First-principles data

| crystal | symmetry | theory | remark | E$_{form}$ [eV/atom] |
|---|---|---|---|---|
| Ca$_{2}$Y$_{2}$CAs$_{2}$ | P-6m2, no. 187 | DFT (PBEsol) | - | -0.63 |
| ordered LiTa$_{0.5}$Nb$_{0.5}$O$_{3}$ | C2, no. 5 | MACE-MPA-0+D3(BJ) (machine-learned potential) | - | -2.72 |
| CuNiZn2S8 | P-1 | revTPSS | doubtful: it includes the strain energy of another functional's geometry | -0.25 |
| lanthanum indium scandium oxide (LaIn$_{2}$ScO$_{6}$) | R3, no. 146 | optB88-vdW | - | -2.79 |